Calculated properties

[PBEsol ΔSCF on r²SCAN+rVV10 geometries] amorphous SiO₂ surface with OH at an areal density of 4.1 nm⁻², C atom (in a molecule with no bond to the surface; bonded to H, C and N; one of 2 alike) of intact adsorbed imidazole, surface coverage 0.69 nm⁻² (remark: not checked against measurements; one small patch, and a learned potential made the glass; the surface is metastable, as it has a lower form): core-level C 1s binding-energy shift (relative to C bonded to H, C and N in gaseous imidazole, 1.37 and 1.37 Å from its heavy neighbours) = -0.12 eV
[RPBE//rev-vdW-DF2] reaction Ru(tmm)(CO)3* + O* → Ru(CH2C(CH)CH2)(CO)3* + OH* on Ru(10-15), tmm: trimethylenemethane (remark: a lower path, on which other bonds change too, may exist; only an estimate, as no saddle converged): activation barrier with respect to the separately adsorbed reactants = 1.97 eV
[r²SCAN + one-dimensional multiphonon theory with HSE06 coupling] silicon, Bi-vacancy complex, spin-polarized, total moment 1 μB at charge state 0 and 2 μB at charge state -1 (remark: the spin is unsure; may be a broken-symmetry spin state; from an extrapolated curve; other routes probably dominate; such values missed their lab check badly, and real capture can be far faster): σ_p(T = 300 K) for direct multiphonon capture of a hole at a defect of charge -1 = 6.5e-22 cm²
[HSE06 ΔSCF on r²SCAN geometries] aluminum nitride, complex of a H interstitial and a N vacancy defect, charge -2, atom: Al with 3 N at 1.92 to 1.97 Å, 1.9 Å from the defect (remark: such values missed their lab check, which had only other elements): ΔE_B(Al 2p) relative to the perfect crystal = -1.83 eV
[ωB97X-D3(BJ)] gaseous WFCl2, name: dichlorofluorotungsten: harmonic frequency ω_1 (of 6 modes, lowest first) = 94 cm^-1, harmonic frequency ω_2 (of 6 modes, lowest first) = 97 cm^-1, harmonic frequency ω_3 (of 6 modes, lowest first) = 143 cm^-1, harmonic frequency ω_4 (of 6 modes, lowest first) = 412 cm^-1, harmonic frequency ω_5 (of 6 modes, lowest first) = 428 cm^-1, harmonic frequency ω_6 (of 6 modes, lowest first) = 687 cm^-1
[LAK with a full core hole on r²SCAN geometries] a-InGaZnO₄ at a low density of 5.53 g/cm³, O atom (neighbours Ga at 1.83 Å (which has 4 O), Ga at 1.92 Å (4 O), In at 2.06 Å (5 O); 1.38 Å from the defect) at an O vacancy (charge +2; the missing O was bonded to 1 In, 2 Ga and 1 Zn; nearest metals Ga at 2.1 Å, Ga at 2.2 Å, In at 2.5 Å, Zn at 2.8 Å and Ga at 3.7 Å), 1 eV broadening, energies calibrated against the measured ZnO peak (remark: not checked against measurements; a learned potential made the glass): O K-edge XAS peak cross-section (1st of 5 peaks) = 1.03 Mb, σ_abs at O K-edge peak 2 of 5 = 0.77 Mb, O K-edge XANES peak cross-section (peak 3 of 5) = 0.60 Mb, peak absorption cross section σ_peak at the oxygen K edge (4th peak out of 5) = 0.52 Mb, peak absorption cross section σ_peak at the oxygen K edge (5th peak out of 5) = 0.51 Mb
[RPBE + defect scattering theory] dinickel silicide in Pnma, no. 62, Si antisite on the Ni site, Ni site, Wyckoff 4c, nearest neighbor Si, d_NN = 2.29 Å (remark: not checked against measurements): Δρ_0,avg/c in the dilute limit = 20.7 μΩ cm per at.%
[a collision-limit estimate on ωB97M(2)//PBE0-D3(BJ) with Lindemann falloff] gas-phase reaction WO2Br2 → WO2Br + Br (remark: not checked against measurements): lg(k_upper / s⁻¹) at 300 °C, 100 Pa of N₂ = -19.1
[DD-RSH-CAM] rhombohedral yttrium oxyfluoride in R3̄m, no. 166, Mg atom occupying an Y lattice site (remark: the host's gap may be too wide; this method missed its lab check): (1-/1+) defect level above the top of the valence band = 2.97 eV, (1-/1+) defect level below the bottom of the conduction band = 5.55 eV
[ωB97M-V/SMD//B3LYP-D4] aqueous reaction Si(OH)₃-NHSiH₃ + H₃PO₄ + H₃O⁺ (Si–N cleavage, silicon nitride cluster model), associative route in 1 M pre-associated etchant with 3 extra explicit solvent waters (remark: this method missed its lab check): ΔG(separated reactants → reactant complex) at 25 °C = 7.3 kJ/mol, ΔG‡(TS1) vs. separated reactants (Si–O formation, 25 °C) = 32.1 kJ/mol, Gibbs free energy of the intermediate (adduct) relative to the separated reactants at 25 °C = -3.4 kJ/mol, ΔG‡(TS2) with respect to the separated reactants for Si–N bond scission at 25 °C = 9.7 kJ/mol, product-complex free energy at 25 °C, referenced to the free reactants = -51.0 kJ/mol
[transition-state theory on ωB97M(2)//PBE0-D3(BJ)] gas-phase reaction Al(iBu)3 + NH3 → Al(iBu)2(NH2) + isobutane (remark: not checked against measurements; the barrier from the reactants' complex may be much higher): log10 k_eff (s⁻¹) per molecule at 100 Pa co-reactant pressure and 200 °C = -0.4, log10 k_eff (s⁻¹) per molecule at 100 Pa co-reactant pressure and 300 °C = 0.2, log10 k_eff (s⁻¹) per molecule at 100 Pa co-reactant pressure and 400 °C = 0.6
[r²SCAN+rVV10 on rev-vdW-DF2 geometries] clean Co(0001), ordered monolayer of the thiol C8H18S (R-SH → RS* + ½ H2, R = octyl), 5.44 × 10¹⁴ molecules/cm², 2 per cell (remark: not checked against measurements): ΔE_rxn per molecule (vs uncoated surface + gas, negative if favourable) = -2.35 eV, work function of the surface without the monolayer = 5.13 eV
[r²SCAN + T-matrix] beta-silicon nitride, Er atom occupying a Si lattice site, charge state -1 (remark: not checked against measurements; the defect's scattering is probably a little low; a weak resonance can come from the cell's size; this method makes the pure crystal's conductivity far too high): phonon-scattering resonance frequency f_res = 2.3 THz
[DFT-PBEsol] vacancy-compensated Ba-doped Pca2₁ ZrO₂, Ba on 6.25% of cation sites and vacancies on 3.12% of O sites, single-domain (111) epitaxial film at +2% in-plane biaxial strain, single Zr₃₀Ba₂O₆₂ SQS, 1 ∥ long axis, 3 ∥ polarization defined relative to the fluorite phase (remark: not checked against measurements; the polar phase is strongly distorted): e33 = -1.97 C/m2, e31 = -1.48 C/m2, e32 = -2.18 C/m2, e15 = -0.25 C/m2, e24 = 0.41 C/m2
[HSE06 on r²SCAN geometries] amorphous In-Zn-O with In:Zn = 2:1, O atom (bonded to 3 In; to 4 In without the defect; 1.77 Å from the defect) at interstitial H (charge +1; as a hydroxyl; nearest metals In at 2.4 Å, In at 2.7 Å, In at 2.8 Å, In at 2.9 Å and In at 3.3 Å) (remark: such values missed their lab check; a learned potential made the glass): nuclear quadrupole coupling constant C_Q of ¹⁷O = 3.07 MHz
[DFT-r2SCAN] c-indium oxide, Zn atom occupying an In lattice site, charge q = -1, host site In (CN 6, d(In–O) = 2.18 Å): 6-atom average of the O net atomic charge (Bader) at 2.2 Å from the defect center = -1.28 e, 6-atom average of the In net atomic charge (Bader) at 3.3 Å from the defect center = 1.93 e, 3-atom average of the In net atomic charge (Bader) at 3.8 Å from the defect center = 1.93 e
[CCSD(T)//ωB97X-D3(BJ)] the gas-phase dissociative ionization e⁻ + BCl(OMe) → BCl⁺ + OCH3 + 2 e⁻ (remark: not checked against measurements): thermodynamic threshold (T = 0 K) = 14.02 eV
[DFT-r2SCAN] additional phosphorus atom in the amorphous Ta₄N₅ matrix, initially placed in the largest voids and relaxed, averaged over sites (remark: not checked against measurements; a learned potential made the glass): dissolution energy relative to bulk P = -0.35 eV
[DD-RSH-CAM] YAG (YAG) in Ia3̄d, no. 230, Mo atom occupying an Y lattice site (remark: less sure for a partly filled d or f shell; the host's gap may be too wide): (2+/3+) defect level above the top of the valence band = 1.31 eV, (2+/3+) defect level below the bottom of the conduction band = 6.78 eV, (1+/2+) defect level above the top of the valence band = 2.78 eV, (1+/2+) defect level below the bottom of the conduction band = 5.31 eV, (0/1+) defect level above the top of the valence band = 4.61 eV, (0/1+) defect level below the bottom of the conduction band = 3.48 eV
[ωB97M-V//PBE0-D3(BJ)] gas-phase reaction Rh(iPr-amd)(CO)2 + NH3 → Rh(NH2)(CO)2 + HiPr-amd, iPr-amd: N,N'-diisopropylacetamidinato (remark: not checked against measurements): heat of reaction at 298 K (ΔH, negative if exothermic) = 143.8 kJ/mol, ΔG (298 K, 1 bar) = 129 kJ/mol, ΔG (500 K, 1 bar) = 116 kJ/mol, ΔG (700 K, 1 bar) = 103 kJ/mol
[r²SCAN+rVV10//rev-vdW-DF2] layer of adsorbed C5H5 on the Al/Co-terminated CoAl(110) slab, cell cross-section 1.6 nm^2 (remark: not checked against measurements; the slab's lower magnetic state isn't used): ΔE_f per adsorbate at 0.6 nm^-2 vs. CH₄(g) and H₂(g), mean = 5.09 eV, ΔE_f per adsorbate at 1.3 nm^-2 vs. CH₄(g) and H₂(g), mean = 5.10 eV, ΔE_f per adsorbate at 1.9 nm^-2 vs. CH₄(g) and H₂(g), mean = 5.16 eV, ΔE_f per adsorbate at 2.5 nm^-2 vs. CH₄(g) and H₂(g), mean = 5.19 eV, ΔE_f per adsorbate at 3.1 nm^-2 vs. CH₄(g) and H₂(g), mean = 5.37 eV, ΔE_f per adsorbate at 4.4 nm^-2 vs. CH₄(g) and H₂(g), mean = 5.61 eV
[rev-vdW-DF2] surface reaction cyclo[CH(O)CH₂CH₂CHCHCH₂CH₂CH](ads) → cod(ads) + O(ads) on Ir(111), cod: 1,5-cyclooctadiene (remark: this method missed its lab check): intrinsic activation energy of the surface step, from the adsorbed reactant = 0.99 eV
[HSE06-D3//r²SCAN+rVV10] Zr(NMe2)4 adsorbed on bare α-Al2O3(0001), adsorbed without dissociation, 0.73/nm² (remark: not checked against measurements): adsorption energy, defined as E(adsorbate/surface) − E(surface) − E(free adsorbate) = -6.64 eV
[DFT-PBEsol] HfO₂:(Gd,Ta) in the polar Pca2₁ phase, on 3.12% and 3.12% of cation sites respectively, σ = 0, Hf₃₀GdTaO₆₄ SQS (one configuration), lowest path found for P reversal of 32 f.u., no constraint on the path (remark: not checked against measurements): polarisation switching barrier = 57.6 meV per formula unit
[PBEsol on r²SCAN+rVV10 geometries] wurtzite-phase Al₀.₆₇Sc₀.₃₃N(0001) layer between two aluminum (111) contacts held at the same potential, 8 cation planes thick, ordered alloy with zigzag chains of the rarer cation, fcc Al strained to fit the film, abrupt single-domain model, with 1/3 N removed for each outermost cation at its top interface (remark: not checked against measurements; an electrode reconstructed; such voltages were far off in lab checks, mostly with the wrong sign): built-in voltage (Φ_Bn,top − Φ_Bn,bottom)/q at D = 0 = -0.32 V
[r²SCAN+rVV10 in VASP] isolated N adatom on Cu(100) (remark: this method missed its lab check on barriers): minimum activation energy for surface diffusion by hopping = 1.732 eV
[ωB97M-V//r²SCAN+rVV10] NH₂ on an a-HfO₂ surface with an OH density of 6.7 nm⁻², coverage 0.84 per nm², reacted: NH3 (with H from the surface, on Hf) (remark: not checked against measurements; one small patch, and a learned potential made the glass; other products may be lower): energy change on reactive adsorption of the gas-phase molecule (negative if exothermic) = -0.84 eV
[DLPNO-CCSD(T)/CBS//B3LYP-D4 plus ωB97M-V/SMD solvation] Si-Si oxidation in the Si(SiH₃)F₂-SiH₃ silicon cluster model by Cl₂(aq), 1 M etchant, +3 explicit H2O, multi-step oxidation (remark: this method missed its lab check; the change with temperature is unreliable): common logarithm of the transition-state theory (TST) rate per bond per second in 1 molar etchant at 80 °C = -0.9
[DFT-r2SCAN] zincblende boron phosphide in F4̄3m, no. 216, Na interstitial, charge state +1: isotropic on-site force constant of Na = 20.8 eV/Å²
[DFT-PBEsol] Ge-doped rutile TiO₂ (1 Ge replacing Ti in 8 formula units), P1 structure, (101) film constrained to the MoO₂ lattice, directions refer to the ideal rutile cell, single-domain response at fixed strain and 0 K (remark: the same calculation in r2SCAN+rVV10 missed its lab check; the cell is polar, so this may be a frozen ferroelectric's response; undoped rutile TiO2 comes out much too soft): smallest eigenvalue of the static dielectric tensor = 56.0, middle eigenvalue of ε_static = 99.9, maximum static dielectric eigenvalue ε_max = 133
[rev-vdW-DF2] In-doped W(100) (one substitutional In in the topmost layer): z(In) − z(top atoms of clean surface) = 0.53 angstrom, off-site relaxation distance of indium = 0.58 angstrom, nearest-neighbor In–W distance = 3.01 angstrom, Bader net atomic charge Q(In) = 0.05 e, largest atomic displacement in the host lattice = 0.27 angstrom
[DFT-PBEsol] tetragonal (P42/nmc) ZrO2 with Ti on 6.25% of the cation sites, clamped to the polar phase's (001) plane at -3% biaxial strain, in its own lowest orientation, one quasi-random Zr30Ti2O64 cell (remark: not checked against measurements): smallest pseudocubic lattice constant = 4.879 angstrom, intermediate pseudo-cubic cell parameter = 5.091 angstrom, longest pseudocubic lattice parameter = 5.246 angstrom